Relaxed structures from a DFT study of W(CO)6 adsorbed on bare Ni(111)

They can include metastable forms and reference structures, such as a clean host or a free molecule. Learned potentials proposed many of the starting structures, and made any amorphous part.

A slab (C6Ni64O6W, net moment 47.7 μB), relaxed in r2SCAN+rVV10 with the first 32 atoms held:
77
Lattice="9.8011 0 0 -4.9006 8.488 0 0 0 27" pbc="T T F"
Ni 0 1.415 5
Ni 2.45 1.415 5
Ni 4.901 1.415 5
Ni 7.351 1.415 5
Ni -1.225 3.537 5
Ni 1.225 3.537 5
Ni 3.675 3.537 5
Ni 6.126 3.537 5
Ni -2.45 5.659 5
Ni 0 5.659 5
Ni 2.45 5.659 5
Ni 4.901 5.659 5
Ni -3.675 7.781 5
Ni -1.225 7.781 5
Ni 1.225 7.781 5
Ni 3.675 7.781 5
Ni 1.225 0.707 7.001
Ni 3.675 0.707 7.001
Ni 6.126 0.707 7.001
Ni 8.576 0.707 7.001
Ni 0 2.829 7.001
Ni 2.45 2.829 7.001
Ni 4.901 2.829 7.001
Ni 7.351 2.829 7.001
Ni -1.225 4.951 7.001
Ni 1.225 4.951 7.001
Ni 3.675 4.951 7.001
Ni 6.126 4.951 7.001
Ni -2.45 7.073 7.001
Ni 0 7.073 7.001
Ni 2.45 7.073 7.001
Ni 4.901 7.073 7.001
Ni 0.015 0.007 9.003
Ni -1.211 2.131 8.99
Ni 1.227 2.123 9.002
Ni 3.685 2.116 8.973
Ni 6.139 2.123 8.98
Ni -2.429 4.245 8.997
Ni 0.003 4.244 8.998
Ni 2.454 4.235 8.979
Ni 4.925 4.242 9.004
Ni -1.216 6.348 8.998
Ni -3.656 6.352 8.992
Ni 1.225 6.355 8.99
Ni 3.698 6.352 9.001
Ni -2.432 8.475 8.982
Ni 0.007 8.468 9.002
Ni 2.45 8.476 9.002
Ni 7.347 1.391 10.945
Ni 2.497 5.63 10.948
Ni -3.654 7.798 10.949
Ni 0.038 1.369 11.04
Ni 2.497 1.397 10.967
Ni 4.909 1.43 10.962
Ni -1.192 3.492 11.048
Ni 1.276 3.532 10.963
Ni 3.678 3.505 10.965
Ni 6.14 3.498 10.961
Ni 0.049 5.671 11.041
Ni 4.88 5.651 11.043
Ni -1.223 7.78 10.972
Ni 1.273 7.808 11.034
Ni 3.698 7.769 10.954
Ni -2.467 5.651 11.05
C 0.238 6.521 12.627
C -0.628 2.904 12.657
C 6.531 5.447 12.663
O -0.232 1.873 13.135
O 5.433 5.617 13.129
O 0.946 7.383 13.092
W -1.201 4.966 13.318
C 0.373 4.559 14.514
C -1.596 6.519 14.54
C 7.487 3.838 14.565
O 1.254 4.328 15.205
O -1.806 7.393 15.246
O 6.858 3.215 15.288

A slab (C6Ni64O6W, net moment 47.6 μB), relaxed in r2SCAN+rVV10 with the first 32 atoms held:
77
Lattice="9.8011 0 0 -4.9006 8.488 0 0 0 27" pbc="T T F"
Ni 0 1.415 5
Ni 2.45 1.415 5
Ni 4.901 1.415 5
Ni 7.351 1.415 5
Ni -1.225 3.537 5
Ni 1.225 3.537 5
Ni 3.675 3.537 5
Ni 6.126 3.537 5
Ni -2.45 5.659 5
Ni 0 5.659 5
Ni 2.45 5.659 5
Ni 4.901 5.659 5
Ni -3.675 7.781 5
Ni -1.225 7.781 5
Ni 1.225 7.781 5
Ni 3.675 7.781 5
Ni 1.225 0.707 7.001
Ni 3.675 0.707 7.001
Ni 6.126 0.707 7.001
Ni 8.576 0.707 7.001
Ni 0 2.829 7.001
Ni 2.45 2.829 7.001
Ni 4.901 2.829 7.001
Ni 7.351 2.829 7.001
Ni -1.225 4.951 7.001
Ni 1.225 4.951 7.001
Ni 3.675 4.951 7.001
Ni 6.126 4.951 7.001
Ni -2.45 7.073 7.001
Ni 0 7.073 7.001
Ni 2.45 7.073 7.001
Ni 4.901 7.073 7.001
Ni -1.219 2.12 8.989
Ni 1.232 2.122 8.987
Ni 3.691 2.123 9.001
Ni 6.145 2.114 8.993
Ni -2.437 4.25 8.995
Ni 2.462 4.246 8.988
Ni 4.902 4.236 8.995
Ni 0.019 4.259 8.983
Ni -3.661 6.351 9.009
Ni -1.202 6.355 8.994
Ni 1.246 6.361 8.994
Ni 3.673 6.358 8.997
Ni -2.435 8.47 8.988
Ni 0.02 8.472 8.979
Ni 2.461 8.472 8.988
Ni 4.883 8.462 9.005
Ni 4.899 1.411 10.949
Ni -1.196 3.518 10.941
Ni 0.04 1.405 10.959
Ni 2.459 1.378 10.968
Ni 7.389 1.462 11.015
Ni 1.229 3.479 10.951
Ni 3.719 3.474 11.04
Ni 6.149 3.533 10.958
Ni 0.015 5.647 11.042
Ni 2.512 5.582 11.039
Ni 4.952 5.664 10.955
Ni -3.68 7.779 10.978
Ni -1.228 7.806 10.956
Ni 1.22 7.807 11.008
Ni -2.451 5.658 11.055
Ni 3.659 7.756 11.089
C 2.315 8.34 12.433
C 2.748 4.801 12.689
C -0.702 5.869 12.684
O 7.415 0.924 13.006
O 3.44 3.905 13.103
O -1.792 5.736 13.17
W 1.396 6.387 13.274
C 0.33 7.742 14.35
C 2.915 6.816 14.528
C 0.867 4.973 14.597
O 4.647 0.013 14.972
O 3.762 7.056 15.256
O 0.579 4.163 15.351

A slab (C6Ni64O6W, net moment 46.3 μB), relaxed in r2SCAN+rVV10 with the first 32 atoms held:
77
Lattice="9.8011 0 0 -4.9006 8.488 0 0 0 27" pbc="T T F"
Ni 0 1.415 5
Ni 2.45 1.415 5
Ni 4.901 1.415 5
Ni 7.351 1.415 5
Ni -1.225 3.537 5
Ni 1.225 3.537 5
Ni 3.675 3.537 5
Ni 6.126 3.537 5
Ni -2.45 5.659 5
Ni 0 5.659 5
Ni 2.45 5.659 5
Ni 4.901 5.659 5
Ni -3.675 7.781 5
Ni -1.225 7.781 5
Ni 1.225 7.781 5
Ni 3.675 7.781 5
Ni 1.225 0.707 7.001
Ni 3.675 0.707 7.001
Ni 6.126 0.707 7.001
Ni 8.576 0.707 7.001
Ni 0 2.829 7.001
Ni 2.45 2.829 7.001
Ni 4.901 2.829 7.001
Ni 7.351 2.829 7.001
Ni -1.225 4.951 7.001
Ni 1.225 4.951 7.001
Ni 3.675 4.951 7.001
Ni 6.126 4.951 7.001
Ni -2.45 7.073 7.001
Ni 0 7.073 7.001
Ni 2.45 7.073 7.001
Ni 4.901 7.073 7.001
Ni 0.019 0.003 9.017
Ni 4.909 0.002 9.019
Ni -1.208 2.125 8.988
Ni 1.232 2.099 9.008
Ni 3.696 2.101 9.008
Ni 6.136 2.125 8.99
Ni -2.436 4.245 9.01
Ni -0.001 4.234 8.989
Ni 2.463 4.23 8.977
Ni 4.931 4.237 8.991
Ni -3.657 6.36 8.98
Ni -1.219 6.359 8.982
Ni 1.228 6.357 8.973
Ni 3.696 6.358 8.974
Ni -2.439 8.459 9.013
Ni 2.464 8.483 8.991
Ni 7.373 1.359 10.922
Ni 2.474 1.391 10.981
Ni -1.18 3.506 11.04
Ni 1.28 3.53 10.953
Ni 3.668 3.531 10.955
Ni 6.132 3.51 11.049
Ni 0.055 5.635 11.003
Ni 2.473 5.632 10.962
Ni 4.893 5.639 10.997
Ni 1.276 7.753 10.963
Ni 3.67 7.754 10.961
Ni 0.033 1.395 11.088
Ni 4.914 1.4 11.092
Ni -2.425 5.665 11.103
Ni -3.679 7.768 11.05
Ni -1.18 7.772 11.051
C -1.031 6.383 12.31
C 5.992 6.367 12.307
C -1.099 2.833 12.788
C 6.082 2.839 12.802
O -0.41 1.865 13.051
O 5.393 1.867 13.055
W -2.402 4.322 13.388
O 5.998 6.242 13.522
O -1.045 6.263 13.526
C -1.166 3.96 14.903
C 6.229 3.96 14.956
O -0.425 3.696 15.735
O 5.538 3.693 15.829

A slab (C6Ni64O6W, net moment 37.7 μB), relaxed in rev-vdW-DF2 with the first 32 atoms held:
77
Lattice="9.8913 0 0 -4.9457 8.5661 0 0 0 27.2484" pbc="T T F"
Ni 0 1.428 5.046
Ni 2.472 1.428 5.046
Ni 4.946 1.428 5.046
Ni 7.419 1.428 5.046
Ni -1.236 3.57 5.046
Ni 1.236 3.57 5.046
Ni 3.709 3.57 5.046
Ni 6.182 3.57 5.046
Ni -2.473 5.711 5.046
Ni 0 5.711 5.046
Ni 2.473 5.711 5.046
Ni 4.946 5.711 5.046
Ni -3.709 7.853 5.046
Ni -1.236 7.853 5.046
Ni 1.236 7.853 5.046
Ni 3.709 7.853 5.046
Ni 1.236 0.714 7.065
Ni 3.709 0.714 7.065
Ni 6.182 0.714 7.065
Ni 8.655 0.714 7.065
Ni 0 2.855 7.065
Ni 2.472 2.855 7.065
Ni 4.946 2.855 7.065
Ni 7.419 2.855 7.065
Ni -1.236 4.997 7.065
Ni 1.236 4.997 7.065
Ni 3.709 4.997 7.065
Ni 6.182 4.997 7.065
Ni -2.473 7.138 7.065
Ni 0 7.138 7.065
Ni 2.473 7.138 7.065
Ni 4.946 7.138 7.065
Ni 0.003 0.013 9.083
Ni 1.233 2.139 9.085
Ni 3.717 2.137 9.06
Ni 6.19 2.145 9.064
Ni -1.228 2.15 9.082
Ni -2.454 4.282 9.09
Ni 0 4.286 9.09
Ni 2.474 4.276 9.061
Ni 4.961 4.286 9.086
Ni -3.695 6.413 9.08
Ni -1.233 6.409 9.089
Ni 1.231 6.416 9.081
Ni 3.73 6.414 9.085
Ni -2.461 8.556 9.063
Ni 0.009 8.552 9.086
Ni 2.465 8.552 9.084
Ni 7.405 1.415 11.039
Ni 2.498 5.688 11.037
Ni 3.717 7.849 11.05
Ni -3.698 7.87 11.037
Ni 0.028 1.383 11.138
Ni 2.507 1.417 11.057
Ni 4.948 1.445 11.056
Ni 3.704 3.545 11.054
Ni 6.191 3.541 11.078
Ni 1.273 3.57 11.071
Ni 4.908 5.713 11.14
Ni -1.248 7.861 11.073
Ni 1.27 7.881 11.138
Ni -1.208 3.529 11.167
Ni -2.5 5.711 11.156
Ni 0.027 5.731 11.163
C -0.617 2.952 12.797
C 6.576 5.43 12.767
C 0.221 6.553 12.779
O 5.466 5.604 13.222
O 0.926 7.418 13.247
O -0.216 1.911 13.261
W -1.239 4.994 13.442
C 7.542 3.853 14.692
C 0.316 4.626 14.689
C -1.692 6.554 14.652
O 6.918 3.219 15.423
O 1.181 4.418 15.418
O -1.943 7.428 15.358

A slab (C6Ni64O6W, net moment 38.2 μB), relaxed in vdW-DF2 with the first 32 atoms held:
77
Lattice="10.2343 0 0 -5.1172 8.8632 0 0 0 28.1934" pbc="T T F"
Ni 0 1.478 5.221
Ni 2.558 1.478 5.221
Ni 5.118 1.478 5.221
Ni 7.676 1.478 5.221
Ni -1.279 3.693 5.221
Ni 1.279 3.693 5.221
Ni 3.837 3.693 5.221
Ni 6.397 3.693 5.221
Ni -2.558 5.909 5.221
Ni 0 5.909 5.221
Ni 2.558 5.909 5.221
Ni 5.118 5.909 5.221
Ni -3.837 8.125 5.221
Ni -1.279 8.125 5.221
Ni 1.279 8.125 5.221
Ni 3.837 8.125 5.221
Ni 1.279 0.738 7.31
Ni 3.837 0.738 7.31
Ni 6.397 0.738 7.31
Ni 8.955 0.738 7.31
Ni 0 2.954 7.31
Ni 2.558 2.954 7.31
Ni 5.118 2.954 7.31
Ni 7.676 2.954 7.31
Ni -1.279 5.17 7.31
Ni 1.279 5.17 7.31
Ni 3.837 5.17 7.31
Ni 6.397 5.17 7.31
Ni -2.558 7.386 7.31
Ni 0 7.386 7.31
Ni 2.558 7.386 7.31
Ni 5.118 7.386 7.31
Ni 7.68 0.002 9.362
Ni 1.277 2.222 9.371
Ni 3.839 2.212 9.372
Ni 6.404 2.224 9.374
Ni -1.276 2.257 9.408
Ni -2.535 4.443 9.45
Ni 2.55 4.429 9.377
Ni 5.129 4.428 9.369
Ni -3.805 6.632 9.41
Ni -1.274 6.62 9.445
Ni 1.245 6.623 9.417
Ni 3.838 6.645 9.362
Ni -2.561 8.846 9.392
Ni -5.101 8.858 9.391
Ni -0.003 8.855 9.367
Ni -0.022 4.444 9.471
Ni 7.651 1.449 11.409
Ni 0.021 1.475 11.407
Ni 2.574 1.493 11.435
Ni 5.11 1.485 11.441
Ni 1.314 3.669 11.443
Ni 3.843 3.678 11.445
Ni 6.361 3.685 11.436
Ni 2.603 5.898 11.415
Ni 5.082 5.884 11.4
Ni 3.821 8.123 11.413
Ni -1.241 8.163 11.418
Ni 1.291 8.158 11.409
Ni -3.882 8.166 11.491
Ni -2.572 5.933 11.643
Ni -1.299 3.648 11.738
Ni 0.079 5.92 11.765
C -2.877 6.7 13.35
C -1.466 3.011 13.485
C 0.667 6.127 13.555
O -3.623 7.596 13.66
O 8.66 1.993 14.076
W -1.395 5.269 14.122
O 1.637 6.501 14.116
C 7.214 4.588 15.184
C -1.264 6.845 15.43
C -0.168 4.309 15.498
O 6.307 4.208 15.787
O -1.189 7.731 16.163
O 0.501 3.81 16.29

A slab (C6Ni64O6W, net moment 36 μB), relaxed in rev-vdW-DF2 with the first 32 atoms held:
77
Lattice="9.8913 0 0 -4.9457 8.5661 0 0 0 27.2484" pbc="T T F"
Ni 0 1.428 5.046
Ni 2.472 1.428 5.046
Ni 4.946 1.428 5.046
Ni 7.419 1.428 5.046
Ni -1.236 3.57 5.046
Ni 1.236 3.57 5.046
Ni 3.709 3.57 5.046
Ni 6.182 3.57 5.046
Ni -2.473 5.711 5.046
Ni 0 5.711 5.046
Ni 2.473 5.711 5.046
Ni 4.946 5.711 5.046
Ni -3.709 7.853 5.046
Ni -1.236 7.853 5.046
Ni 1.236 7.853 5.046
Ni 3.709 7.853 5.046
Ni 1.236 0.714 7.065
Ni 3.709 0.714 7.065
Ni 6.182 0.714 7.065
Ni 8.655 0.714 7.065
Ni 0 2.855 7.065
Ni 2.472 2.855 7.065
Ni 4.946 2.855 7.065
Ni 7.419 2.855 7.065
Ni -1.236 4.997 7.065
Ni 1.236 4.997 7.065
Ni 3.709 4.997 7.065
Ni 6.182 4.997 7.065
Ni -2.473 7.138 7.065
Ni 0 7.138 7.065
Ni 2.473 7.138 7.065
Ni 4.946 7.138 7.065
Ni 0.01 0.009 9.108
Ni 4.948 0.007 9.108
Ni -1.225 2.147 9.074
Ni 1.235 2.123 9.094
Ni 3.724 2.123 9.094
Ni 6.184 2.146 9.074
Ni -2.466 4.285 9.094
Ni -0.006 4.274 9.076
Ni 2.48 4.274 9.059
Ni 4.966 4.275 9.077
Ni -3.698 6.422 9.069
Ni -1.237 6.42 9.069
Ni 1.237 6.418 9.061
Ni 3.721 6.42 9.062
Ni -2.467 8.543 9.1
Ni 2.478 8.559 9.054
Ni 7.427 1.385 11.006
Ni 1.276 3.569 11.046
Ni 3.69 3.569 11.047
Ni 2.482 1.405 11.071
Ni 6.169 3.54 11.15
Ni 0.043 5.691 11.099
Ni 2.482 5.694 11.058
Ni 4.921 5.693 11.102
Ni 1.274 7.83 11.054
Ni 3.69 7.832 11.054
Ni 0.017 1.415 11.195
Ni 4.944 1.41 11.188
Ni -1.206 3.543 11.152
Ni -2.465 5.712 11.201
Ni -1.198 7.846 11.165
Ni -3.727 7.851 11.16
C -1.073 6.424 12.406
C 6.035 6.438 12.404
C -1.16 2.863 12.91
C 6.116 2.853 12.911
O -0.464 1.891 13.168
O 5.422 1.876 13.162
W -2.479 4.358 13.498
O -1.078 6.293 13.628
O 6.041 6.312 13.627
C 6.182 4.025 15.038
C -1.294 4.008 15.069
O -0.587 3.754 15.945
O 5.446 3.781 15.892

A slab (C6Ni64O6W, net moment 37.5 μB), relaxed in vdW-DF2 with the first 32 atoms held:
77
Lattice="10.2343 0 0 -5.1172 8.8632 0 0 0 28.1934" pbc="T T F"
Ni 0 1.478 5.221
Ni 2.558 1.478 5.221
Ni 5.118 1.478 5.221
Ni 7.676 1.478 5.221
Ni -1.279 3.693 5.221
Ni 1.279 3.693 5.221
Ni 3.837 3.693 5.221
Ni 6.397 3.693 5.221
Ni -2.558 5.909 5.221
Ni 0 5.909 5.221
Ni 2.558 5.909 5.221
Ni 5.118 5.909 5.221
Ni -3.837 8.125 5.221
Ni -1.279 8.125 5.221
Ni 1.279 8.125 5.221
Ni 3.837 8.125 5.221
Ni 1.279 0.738 7.31
Ni 3.837 0.738 7.31
Ni 6.397 0.738 7.31
Ni 8.955 0.738 7.31
Ni 0 2.954 7.31
Ni 2.558 2.954 7.31
Ni 5.118 2.954 7.31
Ni 7.676 2.954 7.31
Ni -1.279 5.17 7.31
Ni 1.279 5.17 7.31
Ni 3.837 5.17 7.31
Ni 6.397 5.17 7.31
Ni -2.558 7.386 7.31
Ni 0 7.386 7.31
Ni 2.558 7.386 7.31
Ni 5.118 7.386 7.31
Ni -1.272 2.235 9.416
Ni 1.273 2.21 9.384
Ni 3.838 2.211 9.375
Ni 6.401 2.215 9.381
Ni -0.024 4.429 9.432
Ni 2.555 4.433 9.383
Ni 5.135 4.429 9.402
Ni 7.679 4.422 9.421
Ni -3.833 6.649 9.395
Ni -1.279 6.646 9.364
Ni 1.278 6.638 9.389
Ni 3.857 6.645 9.409
Ni -2.556 8.849 9.4
Ni -5.114 8.861 9.373
Ni 0.001 8.851 9.387
Ni 2.571 8.858 9.385
Ni 2.587 1.501 11.433
Ni 5.104 1.457 11.432
Ni 7.651 1.466 11.414
Ni 1.291 3.7 11.439
Ni 3.823 3.69 11.443
Ni 1.316 8.13 11.44
Ni 0.011 1.475 11.496
Ni 6.37 3.643 11.524
Ni -2.566 5.914 11.488
Ni 0.006 5.938 11.532
Ni 2.555 5.904 11.454
Ni 5.125 5.856 11.482
Ni -3.863 8.14 11.51
Ni -1.275 8.149 11.536
Ni 3.836 8.114 11.532
Ni -1.279 3.658 11.672
C -1.355 6.716 12.802
C 0.005 0.016 12.865
C -0.976 3.596 13.948
W 7.394 4.58 13.855
O 0.006 0.053 14.049
O -1.439 6.584 14.019
C 6.373 2.885 14.17
O 0.006 3.143 14.389
C 5.641 5.615 14.361
O 5.793 1.917 14.472
O 4.687 6.08 14.818
C -2.57 4.575 15.913
O -2.405 4.556 17.051
